a free-standing (001) film of 2 cation layers cut from monoclinic (P21/c) Hf0.5Zr0.5O2 (Hf and Zr in alternate planes, bare) was studied in one-shot HSE06 on r2SCAN+rVV10 orbitals and geometries (remark: not checked against measurements; it may have no barrier to the lower form; only metastable; the k-mesh can miss a band edge), where its E_vac − E_VBM at the surface with the higher E_vac equals 7.98 eV, its lower of the two faces' vacuum levels minus the valence band edge energy equals 7.89 eV, its electron affinity (EA) at the higher-vacuum-level face equals 2.98 eV, its electron affinity (EA) on the lower-vacuum-level side equals 2.89 eV and its calculated E_g (counting any surface states) equals 5.0 eV. Within r2SCAN+rVV10, a freestanding (110)-oriented monoclinic ZrO2 (P21/c) thin film with a thickness of 8 cation layers (1 O replaced by NH on each surface per 39 Å² cell) (remark: the same calculation in HSE06 missed its lab check; sensitive to the arrangement of H; the k-mesh can miss a band edge) is found to have a bulk-referenced ionization potential (average of the two surfaces) of 5.82 eV. a freestanding (-101)-oriented monoclinic HfO2 (P21/c) thin film with a thickness of 8 cation layers (2 H2O(ads) per side per cell, cell area 35 Å²) was studied in one-shot HSE06 on r2SCAN+rVV10 orbitals and geometries (remark: not checked against measurements; sensitive to the arrangement of H; the k-mesh can miss a band edge), where its ionization energy averaged over both surfaces equals 7.30 eV, its E_ea averaged over the two sides equals 1.44 eV and its calculated E_g (counting any surface states) equals 5.9 eV.